First-principles data

InGa3AlSb5 (space group Imm2, No. 44), +2.4% (001) biaxial strain, out-of-plane dimension fixed
functional: MACE-MPA-0 (machine-learned potential)
energy relative to the unstrained structure: 11.02 meV/atom
mean in-plane stress σ∥ (positive = tensile): 2.262 GPa

Cs3RbClI3 (space group R-3m, No. 166), +2% equibiaxial strain in (10-10)
functional: MACE-MPA-0 (machine-learned potential)
energy relative to the unstrained structure: 2.090 meV/atom
mean in-plane stress σ∥ (positive = tensile): 0.352 GPa

CdZn2O3 (space group Imm2, No. 44), +1% equibiaxial strain in (001)
functional: PET-MAD-S 1.6 (machine-learned potential)
energy relative to the unstrained structure: 0.514 meV/atom
mean in-plane stress σ∥ (positive = tensile): 0.608 GPa

Cu2CdSnO4 (space group C2/m, No. 12), +1.5% (001) biaxial strain, out-of-plane dimension fixed
functional: DFT-r2SCAN
energy relative to the unstrained structure: 6.163 meV/atom
mean in-plane stress σ∥ (positive = tensile): 4.869 GPa

Fe6PtCo (space group P4/mmm, No. 123), +3% equibiaxial strain in (110)
functional: DFT-PBEsol
remark: doubtful
energy relative to the unstrained structure: 16.22 meV/atom

InGaSeTe (space group R3m, No. 160), +0.5% equibiaxial strain in (0001)
functional: PBE+D4
energy relative to the unstrained structure: 0.333 meV/atom
mean in-plane stress σ∥ (positive = tensile): 0.385 GPa

Pb5S3Te2 (space group R-3m), +0.8% biaxial strain in the (0001) plane
functional: MACE-MPA-0 (machine-learned potential)
energy relative to the unstrained structure: 0.709 meV/atom
mean in-plane stress σ∥ (positive = tensile): 0.468 GPa

β-Sb2O3, +1% equibiaxial strain in (010)
functional: MACE-MPA-0 (machine-learned potential)
energy relative to the unstrained structure: 0.619 meV/atom
mean in-plane stress σ∥ (positive = tensile): 0.517 GPa

ordered In0.5Ga0.5P (space group P3m1, No. 156), -3% uniaxial deformation along [1-100]
functional: PET-MAD-S 1.6 (machine-learned potential)
energy relative to the unstrained structure: 6.683 meV/atom
uniaxial stress (+ tensile, − compressive): -3.085 GPa

Cu2InScO4 (space group P-3m1, No. 164), +0.75% equibiaxial strain in (11-20)
functional: PET-OMat-S (machine-learned potential)
energy relative to the unstrained structure: 1.302 meV/atom
mean in-plane stress σ∥ (positive = tensile): 2.040 GPa

Li4CoF7 (space group F-43m, No. 216), +1.5% (001) biaxial strain, out-of-plane dimension fixed
functional: DFT-PBE
remark: doubtful: the cells may differ in a second way, such as a distortion that only some of them made, so their differences needn't come from the stated change
energy relative to the unstrained structure: -4.448 meV/atom
mean in-plane stress σ∥ (positive = tensile): 1.340 GPa
density of states within about 0.4 eV of the Fermi energy: 0.386 states/eV per atom
spin polarisation near the Fermi level: -32.60 %

W2MoSi6 (space group C222, No. 21), +1% equibiaxial strain in (001)
functional: RPBE
energy relative to the unstrained structure: 3.286 meV/atom
mean in-plane stress σ∥ (positive = tensile): 3.811 GPa

In3GaP2As2 (space group Cm), -1.6% biaxial strain in the (010) plane
functional: DFT-PBE
energy relative to the unstrained structure: 4.893 meV/atom
mean in-plane stress σ∥ (positive = tensile): -1.871 GPa

alpha2-Ti3Al, -2.25% (0001) biaxial strain, out-of-plane dimension fixed
functional: DFT-PBE
energy relative to the unstrained structure: 17.55 meV/atom
mean in-plane stress σ∥ (positive = tensile): -6.780 GPa

AgAuTe (space group Cmcm), -3% uniaxial strain along [001]
functional: PET-OMat-S+D3(BJ) (machine-learned potential)
remark: doubtful: it relaxed to a cell whose proportions differ from the given one's by over 8%
energy relative to the unstrained structure: 0.692 meV/atom
uniaxial stress (+ tensile, − compressive): -0.360 GPa

Sr3ZrTi2O9 (space group P4/mmm, No. 123), +2.4% equibiaxial strain in (001)
functional: MACE-MPA-0 (machine-learned potential)
energy relative to the unstrained structure: 15.28 meV/atom
mean in-plane stress σ∥ (positive = tensile): 7.390 GPa

ordered Mo0.25W0.75 (space group Fm-3m, No. 225), +2% (001) biaxial strain, out-of-plane dimension fixed
functional: EAM (force field)
energy relative to the unstrained structure: 26.01 meV/atom
mean in-plane stress σ∥ (positive = tensile): 12.49 GPa

ordered HgS0.2Se0.8 (space group R3m, No. 160), -2% uniaxial deformation along [0001]
functional: DFT-PBEsol
energy relative to the unstrained structure: 2.109 meV/atom
uniaxial stress (+ tensile, − compressive): -1.177 GPa

ordered Cd0.375Zn0.625S (space group P3m1, No. 156), +1% uniaxial deformation along [1-100]
functional: Stillinger-Weber (force field)
energy relative to the unstrained structure: 0.727 meV/atom
uniaxial stress (+ tensile, − compressive): 1.095 GPa

FeB-type YPt (space group Pnma), -1.2% uniaxial strain along [001]
functional: PET-MAD-S 1.6 (machine-learned potential)
energy relative to the unstrained structure: 0.757 meV/atom
uniaxial stress (+ tensile, − compressive): -0.951 GPa

Sc3Zn2CdGa3O12 (space group Cm), -3% uniaxial strain along [010]
functional: DFT-PBEsol
energy relative to the unstrained structure: 5.775 meV/atom
uniaxial stress (+ tensile, − compressive): -5.235 GPa

LiAgClBr (space group P4/mmm, No. 123), +2.4% equibiaxial strain in (100)
functional: MACE-MPA-0 (machine-learned potential)
energy relative to the unstrained structure: 3.516 meV/atom
mean in-plane stress σ∥ (positive = tensile): 1.052 GPa

NaLiNb2O6 (space group R3, No. 146), sheared by +1.5% between the [0001] and [11-20] axes
functional: PET-OMat-S (machine-learned potential)
energy relative to the unstrained structure: 0.169 meV/atom
shearing stress: 0.298 GPa

Li2N2S3O3 (space group C2, No. 5), +1% uniaxial deformation along [100]
functional: DFT-r2SCAN
energy relative to the unstrained structure: 0.193 meV/atom
uniaxial stress (+ tensile, − compressive): 0.401 GPa

zinc-blende SiGe (space group F-43m), +1.6% biaxial strain in the (110) plane
functional: DFT-PBEsol
energy relative to the unstrained structure: 5.991 meV/atom
mean in-plane stress σ∥ (positive = tensile): 2.867 GPa

2H-AlN, sheared by +2.25% between the [1-100] and [0001] axes
functional: PET-OMat-S (machine-learned potential)
energy relative to the unstrained structure: 1.939 meV/atom
shearing stress: 2.589 GPa

MgZn2S2Se (space group P3m1), +1.5% biaxial strain in the (0001) plane
functional: vdW-DF-C09
energy relative to the unstrained structure: 3.887 meV/atom
mean in-plane stress σ∥ (positive = tensile): 1.728 GPa

Sc2InAl2N5 (space group R-3m, No. 166), sheared by +4.5% between the [11-20] and [1-100] axes
functional: PET-OMat-S+D3(BJ) (machine-learned potential)
energy relative to the unstrained structure: 9.722 meV/atom
shearing stress: 6.746 GPa

PbSi5N8 (space group R-3m), +1.5% biaxial strain in the (0001) plane, other dimensions held
functional: GFN1-xTB (tight binding)
energy relative to the unstrained structure: 6.893 meV/atom
mean in-plane stress σ∥ (positive = tensile): 7.301 GPa

PbSn4Te5 (space group I4/mmm, No. 139), +2% uniaxial deformation along [100]
functional: DFT-PBE
energy relative to the unstrained structure: 2.089 meV/atom
uniaxial stress (+ tensile, − compressive): 0.988 GPa

BaSrRu2O6 (space group Imm2), +1.6% biaxial strain in the (001) plane
functional: MACE-MPA-0 (machine-learned potential)
energy relative to the unstrained structure: 4.743 meV/atom
mean in-plane stress σ∥ (positive = tensile): 3.587 GPa

W3O8 (space group Cmmm, No. 65), -0.75% equibiaxial strain in (001)
functional: CHGNet 0.3.0 (machine-learned potential)
energy relative to the unstrained structure: 2.471 meV/atom
mean in-plane stress σ∥ (positive = tensile): -4.539 GPa